First-principles data

* Ge4S2SeTe (space group Pmmm): GGA-PBE average volume per atom 22.7 Å3/atom